Simulation summary

Q: What does GGA-PBE give for orthorhombic WMo2 intermetallic [Fmmm, #69]?
A: The DOS within ~0.2 eV of EF is 0.549 states/eV per atom and the average vF is 7.536 10⁵ m/s.

Q: What does GGA-PBEsol give for tetragonal BaMn2As2 (barium manganese arsenide) [I4/mmm, #139] (remark: doubtful)?
A: The DOS within ~0.2 eV of EF is 0.205 states/eV per atom.